Task: estimate the r2SCAN+SOC result for orthorhombic Hf1 Mo1 Nb2 in Immm, no. 71.
Answer: volume 18.2 Å³ per atom

Task: estimate the WC result for hexagonal Cl1 In1 in P6_3/mmc, no. 194.
Answer: calculated smallest direct gap 2.247 eV

Q: What does r²SCAN give for PdSi2 in I4/mcm?
A: The lowest optical phonon at the zone centre (negative if imaginary) is 67.11 cm⁻¹.

Task: estimate the r²SCAN result for SrGaScS4 in P4/nbm (on the lattice of SrGaAlS4) (remark: without LO-TO splitting).
Answer: top optical phonon 435 cm⁻¹